Calculated properties

interstitial H near the interface of amorphous La2O3 on amorphous SiO2, 4.0 Å into the amorphous La2O3 from interface 1, bonded to 1 O at charge +2, bonded to 2 La at charge -1; HISS (remark: one site in one model; a metastable level in HSE06; the glass itself may hold the carrier; the H stays a proton, with its electrons on the stack's own atoms; a charge may be bound only by the small cell; the same calculation in HSE06 missed its lab check); (+1/0) charge transition level above the VBM of amorphous La2O3: 4.65 eV